Computed values

non-crystalline Ga-Zn oxide of metal composition Ga:Zn = 1:5, Zn atom (bonded to 4 O; 3.77 Å from the defect) at interstitial H (charge -1; as a hydroxyl; nearest metals Ga at 2.4 Å, Zn at 2.5 Å, Zn at 2.5 Å, Zn at 2.6 Å and Zn at 3.0 Å) by r²SCAN (remark: not checked against measurements; a learned potential made the glass; it may ionize in a larger cell; metals trap two of the electrons, and in HSE06 such forms are almost never as stable as charge +1; includes a lasting rearrangement of the glass; without the cell's charged background, about 0.2 eV higher per unit of positive charge; with the core hole its sign may differ) → ΔE_B(Zn 1s, initial state) with respect to the pristine-film Zn average -0.44 eV, change in the atom's initial-state Zn 1s binding energy on introducing the defect -0.01 eV
bare monoclinic HfO2(-111), band of the rock of CH3 bonded to Si (mixed with the antisymmetric Si-C stretch of CH3 bonded to Si; the 2nd highest in wavenumber of 3 such; 2 modes per cell) at the reacting site after the step SiMe3(NMe2) → SiMe3* + NMe2*, 1.3 nm² cell by rev-vdW-DF2 (remark: such values missed their lab check in r2SCAN+rVV10; the product may have lower forms) → intensity-weighted average harmonic wavenumber 739 cm⁻¹
gas-phase ion-pair formation e⁻ + Al(SiMe3)Cl → AlCl⁻ + SiMe3⁺ + e⁻ by CCSD(T)//ωB97X-D3(BJ) (remark: not checked against measurements) → thermochemical threshold at 0 K 7.17 eV
diamond cubic Si (space group Fd-3m), interstitial Zr, charge +1, spin 3/2, about Td symmetry, nucleus: Si with 4 Si at 2.34 to 2.36 Å, 4.54 Å from the atom with the most spin, mean of 12 alike by HSE06 (remark: the isotropic part lacks core polarization) → smallest-magnitude principal value of the ²⁹Si hyperfine tensor -3.92 MHz, middle principal silicon-29 HFC value by magnitude -3.98 MHz, largest-magnitude principal value of the ²⁹Si hyperfine tensor -4.25 MHz
regular Si-Si bond near the SiO₂/Si₀.₅Ge₀.₅(001) interface with Si₀.₅Ge₀.₅ strained to Si, 1.6 Å into the Si0.5Ge0.5 from interface 1, total charge 0, reaction: among the atoms of Si-Si + H2O, a step that breaks Si-Si and O-H and forms Si-O, Si-H and Si-O by RPBE + transition-state theory with a kT/h prefactor (remark: one path at one site in one model; a more direct path may be much lower; not checked against measurements) → log10 of the ZPE-corrected forward rate constant in s⁻¹ at 125 °C -14.3, log10 of the ZPE-corrected forward rate constant in s⁻¹ at 400 °C -3.0, log10 k_r (s⁻¹, ZPE-corrected, T = 125 °C) -10.1, log10 k_r (s⁻¹, ZPE-corrected, T = 400 °C) -0.5
ion-pair production in the gas phase (e + NbF₄ → NbF₃⁺ + F⁻ + e) by B2GP-PLYP-D3(BJ)//ωB97X-D3(BJ) (remark: not checked against measurements) → thermochemical threshold at 0 K 10.64 eV
amorphous SiO2 with 4.1 OH per nm², band of the Si-O stretch of O bonded to two Si (mixed with the O-Si stretch of SiH3 bonded to O; one mode per cell) at the reacting site after the step O-H* + SiH3(NiPr2) → O-SiH3* + HNiPr2, 1.5 nm² cell by GGA-PBEsol (remark: not checked against measurements; one small patch, and a learned potential made the glass; the product may have lower forms; rough, from few k-points) → integrated IR absorption intensity per cell, summed over both in-plane polarisations 380 km/mol
Ge(OH)₃–OGeH₃ + H2O (aqueous Ge–O cleavage, GeO₂ cluster model), associative mechanism, in pure water, 3 extra water molecules treated explicitly by PBE0-D3(BJ)/SMD//B3LYP-D4 (remark: this method missed its lab check; in ωB97M-V/SMD it lies below a neighboring minimum, so is no barrier from that side) → activation free energy from the separated reactants to the first transition state (Ge–O bond formation) at 25 °C 36.2 kJ/mol, Gibbs free energy change from the isolated reactants to the second transition state (involving 2 H transfers) at 25 °C 58.6 kJ/mol, G_rel of the 3rd TS (H transfer, T = 25 °C, zero at separated reactants) 56.5 kJ/mol
first transition state in the aqueous cleavage of the Si-O bond of Si(CH3)2(OH)-OSiH3 (a cluster model of a low-k organosilicate) by acid hydrolysis with H3O⁺, 3 further explicit waters, etchant at 1 mol/L, associative path; at this point: Si-O forms and H transfer by B3LYP-D4/C-PCM → length of the Si–O bond to the leaving group 1.840 Å, imaginary frequency (absolute value) 139 cm⁻¹, length of the partially formed Si-O bond 2.265 Å, angle of the bond being formed to the leaving-group bond 169 degrees
the aqueous cleavage of the Si-Br bond of Si(SiH3)3-Br (a cluster model of silicon after a halogen's etch) by F⁻, 3 further explicit waters, etchant at 1 mol/L, associative path by PBE0-D3(BJ)/SMD//B3LYP-D4 (remark: this method missed its lab check; no saddle was found, so a constrained structure stands in for it) → ΔG of TS2 vs. separated reactants (Si–Br cleavage, 25 °C) 18.4 kJ/mol
Mo (110), bare, MoOCl4 adsorbed on a full inhibitor layer of trimethoxy(propyl)silane (bound by Si(nPr)(OMe)3 → SiC5H13O2* + CH2O* + ½ H2; 2.0 per nm²), in-plane cell area 1.54 nm², pressure of the gas 10 Pa by transition-state theory on r²SCAN+rVV10 (remark: not checked against measurements; with estimated vibrations) → log10 of the equilibrium fractional coverage by the intact molecule at 400 °C, ignoring reactions 0.0
unsupported (001) nanosheet comprising 6 cationic layers of t-Hf₀.₅Zr₀.₅O₂ (P42/nmc), indices based on a 3.6 × 3.6 × 5.2 Å unit cell, layered Hf/Zr ordering, bare surfaces by HSE06 on r²SCAN+rVV10 geometries (remark: this method missed its lab check; the k-mesh can miss a band edge) → ionisation potential from the bulk valence band maximum averaged over the two faces 8.94 eV
wurtzite Al0.75Sc0.25N with Si on 6.25% of the cation sites and compensating vacancies on 2.08% of the cation sites, (0001) film at -1% biaxial strain, one quasi-random Al32Sc12Si3N48 cell by GGA-PBEsol (remark: the same calculation in r2SCAN+rVV10 missed its lab check) → thickness-mode electromechanical coupling coefficient kt² 13.5 %
Ti(0001) with a terrace Cl coverage of 5.1 nm⁻², etch step *TiCl2 + *Cl → TiCl3(g) (the Ti is an adatom, and takes Cl from the terrace), surface unit cell of 1.19 nm² by r²SCAN+rVV10 (remark: not checked against measurements; a higher saddle may lie on the way; r2SCAN+rVV10's magnetism here may be an artefact) → activation energy 0.24 eV
amorphous SiO₂ with one OH group per six Si atoms (Si₃₆O₇₅H₆ model), one CO2 molecule, at the bottleneck of one simulation cell, within a ring of 10 Si and 10 O, centered 2.44 Å from the nearest atom of the unperturbed glass, shortest contact C···O 2.59 Å by transition-state theory on r²SCAN+rVV10 (remark: not checked against measurements; the glass is a bond-switching model; may hold only below about 10^4 Pa; uncertain by an order of magnitude or more; a real film may be far more permeable) → log10 permeability coefficient (mol m⁻¹ s⁻¹ Pa⁻¹) for that cell at 25 °C, dilute gas -20.0
the gas-phase dissociation Zr(NEt2) → Zr + NEt2 by CCSD(T)//ωB97X-D3(BJ) (remark: not checked against measurements; a ground state's spin is unsure; an atom's spin-orbit lowering may be too small) → dissociation energy at 0 K 3.60 eV
the reaction MoO2Br2* + Si* → MoO2Br* + SiBr* on Si-terminated tetragonal MoSi2(112) precovered with 12.1 O per nm², 1.24 nm² cell by r²SCAN+rVV10//rev-vdW-DF2 (remark: the same calculation in rev-vdW-DF2 missed its lab check on clean surfaces' barriers; the surface itself rearranges; the layer rearranges into a higher form than its reference, and a lower one may exist; it may split as it lands; the layer has a lower arrangement that the search missed; the barrier may be too high, as the path starts above the reactants' lowest state; the saddle has no imaginary mode on a rigid slab; may include a further rebuilding of the surface) → E_a relative to separately adsorbed reactants 3.01 eV
low-density amorphous structure of InGaZnO₄ at 5.24 grams per cubic centimetre, O atom (neighbours Zn at 1.92 Å (which has 3 O), In at 2.12 Å (5 O), In at 2.22 Å (5 O), In at 2.33 Å (6 O); 2.38 Å from the defect) at an O vacancy holding two H (charge +1; as two H on metals; the missing O was bonded to 2 In and 2 Zn; nearest metals In at 2.0 Å, In at 2.2 Å, Zn at 2.2 Å, Zn at 2.3 Å and Ga at 3.4 Å) by LAK on r²SCAN geometries (remark: a learned potential made the glass; this form is never the stable one in HSE06) → l = 0 component of the spin population in the atom's PAW augmentation sphere 0.005 electrons, on-site p spin magnetisation within the PAW radius 0.124 electrons
cubic Ir (space group No. 225), freestanding 4-nm-thick (111)-oriented thin film, 18 ML thick by r²SCAN (remark: a lower magnetic state may have been missed) → DOS at E_F 0.970 states/(eV atom)
wurtzite BeO (space group No. 186), Si incorporated on the Be sublattice, zero net charge by HSE06 → separation between the silicon atom and each of its 2 nearest oxygen atoms 1.72 Å, k_stretch(Si–O) for the 2 nearest O atoms 13.5 eV/Å², interatomic distance r(Si–O) to the 3rd closest O atom 1.75 Å, Si–O bond-stretching force constant k (3rd closest O atom) 10.8 eV/Å², distance between Si and its 4th closest O neighbour 1.84 Å, spring constant along the line from silicon to the 4th closest oxygen atom 2.6 eV/Å²
RhAl(111)-Rh (CsCl prototype), flat clean surface, (1×1) surface cell by r²SCAN → Δd_12 -25.8 %
cubic CoSi₂ (space group No. 225), C incorporated on the Si sublattice by PBEsol + defect scattering theory (remark: not checked against measurements) → residual resistivity per atomic percent in the dilute limit 21.7 μΩ cm per at.%
amorphous In-Ga-Zn oxide (In:Ga:Zn = 2:3:1), Ga atom (bonded to 4 O at 1.79 to 1.88 Å) (the higher in coupling of 2 such), defect-free, quenched sample 2 by LAK on r²SCAN geometries (remark: such values missed their lab check; a learned potential made the glass) → quadrupole interaction constant C_Q of the ⁷¹Ga nucleus -23.0 MHz
wurtzite GaN (space group No. 186), Mg incorporated on the Ga sublattice, charge 0, spin 1/2, about C1 symmetry, nucleus: Ga with 4 N at 1.91 to 1.96 Å, 1.91 Å from the atom with the most spin, mean of 2 alike, the higher in isotropic coupling's size of 2 such by r²SCAN on HSE06 geometries (remark: may not be the lowest state of this charge; the cell is far too small for this state) → C_Q(⁶⁹Ga) -10.9 MHz, site spin magnetisation (Voronoi-cell integration) -0.001 electrons
monoclinic HfO₂(010) slab contacted on both sides by TiN(001), with a surplus of 3.7 O atoms nm⁻², O atom (bonded to 3 Hf at 2.02 to 2.16 Å; 2.7 Å from the defect's centre; 4.4 Å into the monoclinic HfO2(010) from the electrode's outer plane) at C on O's site (2.2 Å into the monoclinic HfO2(010) from the electrode's outer plane) in a stack by PBEsol ΔSCF on r²SCAN geometries (remark: atoms' shifts narrowly missed their lab check; one small model of the interface; the oxide's binding energies are probably too high) → Fermi-level-referenced O 1s binding energy (calibrated with one measured line) 530.33 eV
bare anatase TiO₂(101), etch step *TiCl + HCl(g) → *TiCl-Cl + H (on 1 O) (HCl splitting its H-Cl bond; once the site has reacted with 1 HCl), surface unit cell of 1.16 nm² by r²SCAN+rVV10 (remark: the saddle covers only a later part of the step) → transition-state Bader charge of the reacting Ti atom 2.31 e, transition-state Bader charge of the reacting O atom -1.12 e, transition-state Bader charge of the reacting Cl atom -0.51 e, transition-state Bader charge of the reacting H atom 0.48 e
reaction AlH2(iPr-amd)* → AlH2* + iPr-amd* on Cu(111), iPr-amd: N,N'-diisopropylacetamidinate by harmonic transition-state theory on rev-vdW-DF2 (remark: this method missed its lab check on barriers; only an estimate, as no saddle converged) → base-10 logarithm of the forward reaction rate constant in s⁻¹ at 200 °C -9.2, base-10 logarithm of the forward reaction rate constant in s⁻¹ at 300 °C -5.7, base-10 logarithm of the forward reaction rate constant in s⁻¹ at 400 °C -3.3, lg(k_rev/s⁻¹) at 300 °C, site-normalised, unit coverages 6.3, base-10 logarithm of the reactive sticking coefficient at 300 °C -8.6
[Ga(C₄H₃O₆)(H₂O)₃] (solvent: water), octahedral, singlet, ligand bound by 1 alcohol O and 2 carboxyl O, protonated at alcohol O; ligand, in any protonation state: L-tartrate by ωB97M-V/SMD//B3LYP-D4 with no outer waters → HOMO energy -9.477 eV, LUMO energy (may be a diffuse state) 0.460 eV, continuum solvation free energy ΔG_solv -366.2 kJ/mol, electric dipole moment (μ) 27.61 D
clean Si(001)-2×1, with its top layer of Sb, reaction Al (adatom) + Sb (top layer) → Al (top layer) + Sb (adatom) (incorporation of an adatom), 2.36 nm² surface cell by r²SCAN+rVV10 → Hirshfeld charge of the Al atom (as an adatom) 0.15 e, Hirshfeld charge of the Al atom (in the top layer) 0.13 e
CH₂-bridged OSG (SiCOH) with CH₂ at 25% of the bridging sites (modeled as Si₃₂C₁₆O₄₈H₃₂), reaction Si-O + HCl → Si-Cl + H-O of one molecule with one Si-O bond, site selected as typical, Si–O distance 1.63 Å, first shell of 3 O and 1 C for the attacked Si and 2 Si for the leaving O, Si–O–Si = 140° by r²SCAN on r²SCAN+rVV10 geometries (remark: not checked against measurements; the glass is a bond-switching model) → ΔE(free molecule + empty glass → pre-reaction complex) -0.11 eV
non-crystalline In-Ga oxide of metal composition In:Ga = 3:1, O atom (bonded to 3 In at 2.05 to 2.13 Å), quenched sample no. 4, free of defects by LAK on r²SCAN geometries (remark: such values missed their lab check; a learned potential made the glass) → C_Q(¹⁷O) 5.22 MHz
t-Hf₀.₅Zr₀.₅O₂ (P42/nmc), Hf₁₆Zr₁₆O₆₄ SQS supercell, one configuration, matched to the polar phase's (101) plane at -1% biaxial strain, own lowest-energy orientation by r²SCAN (remark: the same calculation in r2SCAN+rVV10 missed its lab check) → mean static relative permittivity at constant strain 59.5, zero-frequency out-of-plane permittivity, strain-clamped, with the fourfold axis roughly 45° from the film normal 55.1, lowest eigenvalue of the clamped static dielectric tensor 17.4, intermediate principal low-frequency dielectric constant at constant strain, ionic plus electronic 73.9, highest principal component of the static clamped-strain permittivity 87.4